DFT results

Crystal; Symmetry; System; Theory; Remark; Result
alpha-quartz silicon dioxide; P3₂21; defect pair of an O vacancy and Si-site Zr, defect charge +1, electron spin 1/2, point symmetry ~C1; PBEsol on HSE06 geometries; this charge is never the stable one; "net spin on all the O atoms 0.28 electrons; net spin on all the Si atoms 0.43 electrons; net spin on all the Zr atoms 0.28 electrons"
the gas-phase reaction Mo(NEt2)5 → Mo(NEt2)4 + NEt2; -; -; a collision-limit estimate on r2SCAN-D4//PBE0-D3(BJ); not checked against measurements; "log10 of an upper bound on the high-pressure rate constant in s⁻¹ (200 °C) 10.0; log10 of an upper bound on the high-pressure rate constant in s⁻¹ (300 °C) 11.7; log10 of an upper bound on the high-pressure rate constant in s⁻¹ (400 °C) 12.9"
a-HfO₂ with a surface OH coverage of 6.7 per nm²; -; "reaction O-H* + Hf(OtBu)4 → O-Hf(OtBu)3* + tBuOH (Hf(OtBu)4 = tetrakis(tert-butoxo)hafnium) at a full inhibitor layer of butanethiol (bound by BuSH + OH* → C4H9S* + H2O; 3.3 per nm²), less one molecule per cell,, surface cell area 1.19 nm²"; r2SCAN+rVV10; "not checked against measurements; an unconfirmed saddle; one patch of a glass that a learned potential made"; "transition-state energy (relative to the separated reactants) -0.71 eV; shift of the transition-state energy by the inhibitor (inhibited less uninhibited surface, each at its best site) 1.37 eV"
polar orthorhombic (Pca21) HfO2 with In on 12.5% of the cation sites and compensating vacancies on 3.12% of the O sites; -; stress-free, one quasi-random Hf28In4O62 cell; DFT (LDA); -; "mean static permittivity (at fixed strain) 20.9; static permittivity along the long axis a (at fixed strain) 18.8; static permittivity along b (at fixed strain) 21.4; static permittivity along the polar axis c (at fixed strain) 22.4"